Computed values

Within LDA on r²SCAN geometries, 1/2[110](001) slip in indium phosphide (space group F-43m) (interplanar spacing 1.48 Å at the slip plane) (remark: not checked against measurements) is found to have a unstable stacking fault energy (relaxed only along the normal) of 1761 mJ/m².
Within PBEsol on r²SCAN geometries, 1/2[1-10](111) slip in titanium nitride (space group Fm-3m) (remark: not checked against measurements) is found to have a unstable stacking fault energy (relaxed only along the normal) of 2506 mJ/m².
1/3[-1-123](11-22) slip in beryllium oxide (space group P63mc) (interplanar spacing 0.86 Å at the slip plane) was studied in r2SCAN (remark: not checked against measurements), where its unstable stacking fault energy (also relaxed sideways) equals 2992 mJ/m² and its fraction of the slip at the energy's maximum (also relaxed sideways) equals 0.69.
Slip by 1/3[-12-10] on (10-10) in InN (space group P63mc) (between atomic planes 2.05 Å apart, with 2×10²⁰ free holes per cm³) was studied in PBEsol on r²SCAN geometries (remark: not checked against measurements), where its unstable stacking fault energy (relaxed only along the normal) equals 1410 mJ/m².
1/2[1-11](110) slip in tungsten disilicide (space group I4/mmm) (cut at d = 2.26 Å, in-plane biaxial strain ε∥ = +2% (tension positive)) was studied in RPBE on r²SCAN geometries (remark: not checked against measurements), where its unstable stacking fault energy (relaxed only along the normal) equals 2061 mJ/m².
Within LDA on r²SCAN geometries, slip by 1/6[11-2] on (111) in GaSb (space group F-43m) (in the glide set, with 2×10²⁰ free electrons per cm³) (remark: not checked against measurements) is found to have a unstable stacking fault energy (relaxed only along the normal) of 1128 mJ/m² and a fault energy after the whole slip (relaxed only along the normal) of 50.0 mJ/m².
1/2[1-10](110) slip in beryllium selenide (space group F-43m) was studied in HSE06 on r²SCAN geometries (remark: not checked against measurements; the true top may lie between two points), where its unstable stacking fault energy (also relaxed sideways) equals 1078 mJ/m².
Slip by 1/3[-1100] on (0001) in SiC (space group P63mc) (4H polytype, in the glide set) was studied in PBEsol on r²SCAN geometries (remark: not checked against measurements), where its unstable stacking fault energy (relaxed only along the normal) equals 3001 mJ/m² and its fault energy after the whole slip (relaxed only along the normal) equals 20.0 mJ/m².
1/2[1-10](111) slip in gallium arsenide (space group F-43m) (shuffle set, free-electron concentration of 10×10²⁰ cm⁻³) was studied in PBEsol on r²SCAN geometries (remark: not checked against measurements), where its unstable stacking fault energy (relaxed only along the normal) equals 868 mJ/m².
1/3[-12-10](10-10) slip in magnesium (space group P63/mmc) was studied in RPBE on r²SCAN geometries (remark: not checked against measurements), where its unstable stacking fault energy (relaxed only along the normal) equals 199 mJ/m².
Slip by 1/2[1-11] on (110) in IrAl (space group Pm-3m) (under 3% tensile strain along the plane's normal, counting the work against that constant stress) was studied in PBEsol on r²SCAN geometries (remark: not checked against measurements; the energy rises all the way to the end), where its unstable stacking fault energy (relaxed only along the normal) equals 950 mJ/m².
Within LDA on r²SCAN geometries, 1/6[11-2](111) slip in silicon (space group Fd-3m) (glide set, ε⊥ = −3% (tension positive), work against the corresponding fixed normal stress included) (remark: not checked against measurements) is found to have a unstable stacking fault energy (relaxed only along the normal) of 1929 mJ/m² and a fault energy after the whole slip (relaxed only along the normal) of 64.7 mJ/m².
1/3[11-20](0001) slip in AlTi2C (space group P63/mmc) (interplanar spacing 2.28 Å at the slip plane) was studied in PBEsol on r²SCAN geometries (remark: not checked against measurements), where its unstable stacking fault energy (also relaxed sideways) equals 706 mJ/m².
1/3[-12-10](10-10) slip in germanium (space group P63/mmc) (interplanar spacing 2.31 Å at the slip plane) was studied in r2SCAN (remark: not checked against measurements), where its unstable stacking fault energy (relaxed only along the normal) equals 1475 mJ/m², its fraction of the slip at the energy's maximum (relaxed only along the normal) equals 0.5 and its greatest restoring stress (relaxed only along the normal) equals 12.21 GPa.
1/2[110](001) slip in lead telluride (space group Fm-3m) (interplanar spacing 3.27 Å at the slip plane) was studied in LDA on r²SCAN geometries (remark: not checked against measurements), where its unstable stacking fault energy (relaxed only along the normal) equals 367 mJ/m².
1/2[1-10](110) slip in iridium (space group Fm-3m) was studied in r2SCAN (remark: not checked against measurements), where its unstable stacking fault energy (relaxed only along the normal) equals 1421 mJ/m², its fraction of the slip at the energy's maximum (relaxed only along the normal) equals 0.5 and its greatest restoring stress (relaxed only along the normal) equals 21.26 GPa.
Slip by 1/2[1-10] on (111) in BAs (space group F-43m) (in the shuffle set, under 2% tensile biaxial strain in the plane) was studied in LDA on r²SCAN geometries (remark: not checked against measurements), where its unstable stacking fault energy (relaxed only along the normal) equals 3018 mJ/m².
Within LDA on r²SCAN geometries, 1/3[-1-123](11-22) slip in scandium (space group P63/mmc) (remark: not checked against measurements) is found to have a unstable stacking fault energy (relaxed only along the normal) of 862 mJ/m².
[001](010) slip in germania (space group P42/mnm) (interplanar spacing 0.49 Å at the slip plane) was studied in LDA on r²SCAN geometries (remark: not checked against measurements), where its unstable stacking fault energy (relaxed only along the normal) equals 3428 mJ/m².
1/3[2-1-10](0001) slip in boron nitride (space group P63mc) (cut between bilayers, i.e. shuffle set) was studied in PBEsol on r²SCAN geometries (remark: not checked against measurements), where its unstable stacking fault energy (relaxed only along the normal) equals 7194 mJ/m².
Within PBEsol on r²SCAN geometries, slip by 1/2[1-10] on (110) in BeTe (space group F-43m) (remark: not checked against measurements) is found to have a unstable stacking fault energy (relaxed only along the normal) of 1362 mJ/m².
Within LDA on r²SCAN geometries, 1/3[1-100](0001) slip in gallium nitride (space group P63mc) (glide-set plane, n-type with a carrier density of 10×10²⁰ cm^-3) (remark: not checked against measurements) is found to have a unstable stacking fault energy (relaxed only along the normal) of 1916 mJ/m² and a fault energy after the whole slip (relaxed only along the normal) of 23.7 mJ/m².
[010](001) slip in iridium monosilicide (space group Pnma) (interplanar spacing at the slip plane 0.80 Å, lattice parameters b < a < c) was studied in RPBE on r²SCAN geometries (remark: not checked against measurements), where its unstable stacking fault energy (relaxed only along the normal) equals 2514 mJ/m².
1/2[1-10](111) slip in aluminum antimonide (space group F-43m) (on the shuffle plane, 3% out-of-plane compression, constant-stress work term included) was studied in LDA on r²SCAN geometries (remark: not checked against measurements), where its unstable stacking fault energy (also relaxed sideways) equals 700 mJ/m².
1/2[1-10](111) slip in zinc telluride (space group F-43m) (shuffle set, free-electron concentration of 10×10²⁰ cm⁻³) was studied in HSE06 on r²SCAN geometries (remark: not checked against measurements), where its unstable stacking fault energy (relaxed only along the normal) equals 494 mJ/m².
Within r2SCAN, 1/3[1-100](0001) slip in indium arsenide (space group P63mc) (glide-set plane) (remark: not checked against measurements) is found to have a unstable stacking fault energy (relaxed only along the normal) of 1031 mJ/m², a fraction of the slip at the energy's maximum (relaxed only along the normal) of 0.5, a greatest restoring stress (relaxed only along the normal) of 13.57 GPa and a fault energy after the whole slip (relaxed only along the normal) of -14.7 mJ/m².
Within PBEsol on r²SCAN geometries, slip by 1/2[110] on (001) in ZrC (space group Fm-3m) (remark: not checked against measurements) is found to have a unstable stacking fault energy (relaxed only along the normal) of 2940 mJ/m².
Within RPBE on r²SCAN geometries, [001](110) slip in molybdenum (space group Im-3m) (remark: not checked against measurements) is found to have a unstable stacking fault energy (relaxed only along the normal) of 2416 mJ/m².
1/2[1-10](110) slip in platinum dialuminide (space group Fm-3m) (interplanar spacing 2.09 Å at the slip plane) was studied in LDA on r²SCAN geometries (remark: not checked against measurements), where its unstable stacking fault energy (relaxed only along the normal) equals 1462 mJ/m².
Slip by 1/2[1-11] on (110) in NiAl (space group Pm-3m) was studied in LDA on r²SCAN geometries (remark: not checked against measurements), where its unstable stacking fault energy (relaxed only along the normal) equals 931 mJ/m² and its fault energy after the whole slip (relaxed only along the normal) equals 830 mJ/m².
1/2[1-11](110) slip in ruthenium aluminide (space group Pm-3m) (3% tensile strain normal to the plane, including the work done against the constant normal stress) was studied in r2SCAN (remark: not checked against measurements; this method probably overstates the magnetism), where its unstable stacking fault energy (also relaxed sideways) equals 800 mJ/m² and its fraction of the slip at the energy's maximum (also relaxed sideways) equals 0.42.
Within PBEsol on r²SCAN geometries, 1/2[1-10](111) slip in aluminum arsenide (space group F-43m) (shuffle set, free-electron concentration of 2×10²⁰ cm⁻³) (remark: not checked against measurements) is found to have a unstable stacking fault energy (relaxed only along the normal) of 991 mJ/m².